tetragonal CHN, at 0.5 GPa
functional: HSE06+D3
remark: doubtful: two programs disagree under rVV10
a-axis length: 4.285 angstrom
experiment: CHN (phase I (tetragonal, high-temperature), I4mm) at ambient pressure: a = 4.63, c = 4.34 Å (diffraction)

Zr₂SnSSe₅ (Cm, monoclinic), -0.8% biaxial strain in the (001) plane
functional: r2SCAN+D3(BJ)
a-axis length: 6.525 angstrom
lattice constant b: 11.24 angstrom
c-axis length: 6.233 angstrom
crystal density: 5.289 g/cm³
mean nearest-neighbor separation: 2.628 angstrom
shortest S–neighbor distance in the first coordination shell: 2.534 angstrom

CaW₂O₆ (P-31m, trigonal)
functional: DFT (r2SCAN)
a-axis length: 5.105 angstrom
c-axis length: 5.199 angstrom
crystal density: 7.128 g/cm³
mean nearest-neighbor separation: 2.023 angstrom

NaP₃O₈ (C2/m, monoclinic), -1% uniaxial strain along [001]
functional: hybrid DFT (HSE06)
a-axis length: 7.576 angstrom
lattice constant b: 4.841 angstrom
c-axis length: 7.409 angstrom
crystal density: 2.982 g/cm³
mean nearest-neighbor separation: 1.601 angstrom
shortest P–neighbor distance in the first coordination shell: 1.462 angstrom

Mg4Pd2GaAl (P-6m2)
functional: DFT (r2SCAN)
a-axis length: 4.384 angstrom
c-axis length: 8.598 angstrom
crystal density: 4.719 g/cm³
mean nearest-neighbor separation: 2.694 angstrom

Pd8Al (I4/mmm), at 3 GPa
functional: DFT (r2SCAN)
a-axis length: 8.236 angstrom
c-axis length: 3.856 angstrom
crystal density: 11.15 g/cm³
mean nearest-neighbor separation: 2.704 angstrom
shortest Pd–neighbor distance in the first coordination shell: 2.692 angstrom
longest Pd bond length in the first coordination shell: 2.804 angstrom

W₃Co₂Al₃ (P-62m, hexagonal), -2.4% biaxial strain in the (11-20) plane
functional: DFT (r2SCAN)
a-axis length: 6.899 angstrom
c-axis length: 2.654 angstrom
crystal density: 11.07 g/cm³
mean nearest-neighbor separation: 2.558 angstrom
shortest Co–neighbor distance in the first coordination shell: 2.534 angstrom
longest Co bond length in the first coordination shell: 2.844 angstrom

AuCu (Pm-3m, cubic)
functional: DFT (r2SCAN)
a-axis length: 3.074 angstrom
crystal density: 14.89 g/cm³
mean nearest-neighbor separation: 2.662 angstrom
shortest Au–neighbor distance in the first coordination shell: 2.662 angstrom
longest Au bond length in the first coordination shell: 2.662 angstrom
experiment: AuCu (tetra-auricupride, P4/mmm): density 15.03 g/cm³

SnIBr₂ (C2/m, monoclinic)
functional: HSE06+D3
a-axis length: 7.427 angstrom
lattice constant b: 12.40 angstrom
c-axis length: 8.725 angstrom
crystal density: 3.569 g/cm³
mean nearest-neighbor separation: 2.517 angstrom
conventional unit-cell parameter β: 110.1 degrees

TiNbAl₆ (Cmme, orthorhombic), at 8 GPa
functional: DFT (r2SCAN)
a-axis length: 5.310 angstrom
lattice constant b: 8.406 angstrom
c-axis length: 10.62 angstrom
crystal density: 4.241 g/cm³
mean nearest-neighbor separation: 2.643 angstrom
shortest Al–neighbor distance in the first coordination shell: 2.628 angstrom

Hg₂TeS (P1, triclinic), +2.4% uniaxial strain along [100]
functional: DFT (PBEsol)
a-axis length: 4.501 angstrom
lattice constant b: 7.440 angstrom
c-axis length: 10.53 angstrom
crystal density: 8.586 g/cm³
mean nearest-neighbor separation: 2.538 angstrom
shortest Hg–neighbor distance in the first coordination shell: 2.415 angstrom

Ru₃Al₂Si (Cmmm, orthorhombic)
functional: DFT (r2SCAN)
a-axis length: 4.186 angstrom
lattice constant b: 12.52 angstrom
c-axis length: 2.952 angstrom
crystal density: 8.273 g/cm³
mean nearest-neighbor separation: 2.525 angstrom
shortest Si–neighbor distance in the first coordination shell: 2.487 angstrom